Computed values

Within r2SCAN shifted to the HSE06 gap, PbCd(CO₃)₂ [R-3] is found to have a refractive index at long wavelengths of 1.83, an electronic permittivity of 3.35, a refractive index at 589 nm of 1.86, a birefringence at long wavelengths of 0.184, a birefringence at 589 nm of 0.198 and a Abbe number of 36.
Cs₂KAlP₂ [Ibam] was studied in r2SCAN+rVV10 shifted to the HSE06 gap, where its refractive index at long wavelengths equals 2.44, its electronic permittivity equals 5.96, its refractive index at 589 nm equals 2.79, its birefringence at long wavelengths equals 0.057, its birefringence at 589 nm equals 0.123 and its onset of direct absorption at 1 per μm equals 2.03 eV.
Within r2SCAN shifted to the HSE06 gap, Na₂Ra₂UO₂S₄ [P-1] is found to have a refractive index at long wavelengths of 2.13, an electronic permittivity of 4.52, a refractive index at 589 nm of 2.26, a birefringence at long wavelengths of 0.188, a birefringence at 589 nm of 0.296 and an onset of direct absorption at 1 per μm of 2.85 eV.
Ac₂ZrN₂S₂ [I4/mmm] was studied in r2SCAN shifted to the HSE06 gap, where its refractive index at long wavelengths equals 2.64, its electronic permittivity equals 6.95, its refractive index at 589 nm equals 2.84, its birefringence at long wavelengths equals 0.093, its birefringence at 589 nm equals 0.074 and its onset of direct absorption at 1 per μm equals 1.91 eV.
Within r2SCAN+rVV10 shifted to the HSE06 gap, C16H15NO5S [P-1] is found to have a refractive index at long wavelengths of 1.76, an electronic permittivity of 3.11, a refractive index at 589 nm of 1.82, a birefringence at long wavelengths of 0.216, a birefringence at 589 nm of 0.242 and a Abbe number of 18.
BaYAgTe₂S [Cmcm] was studied in r2SCAN+rVV10 shifted to the HSE06 gap, where its refractive index at long wavelengths equals 2.70, its electronic permittivity equals 7.31, its refractive index at 589 nm equals 3.09, its birefringence at long wavelengths equals 0.075, its birefringence at 589 nm equals 0.348 and its onset of direct absorption at 1 per μm equals 2.12 eV.
C₇H₈N₄ [P2₁2₁2] was studied in r2SCAN+rVV10 shifted to the HSE06 gap, where its refractive index at long wavelengths equals 1.73, its electronic permittivity equals 2.98, its refractive index at 589 nm equals 1.76, its birefringence at long wavelengths equals 0.193, its birefringence at 589 nm equals 0.211 and its Abbe number equals 36.
Within r2SCAN+rVV10 shifted to the HSE06 gap, UB₂O₆ [C2/c] is found to have a refractive index at long wavelengths of 1.76, an electronic permittivity of 3.10, a refractive index at 589 nm of 1.78, a birefringence at long wavelengths of 0.102, a birefringence at 589 nm of 0.099 and a Abbe number of 44.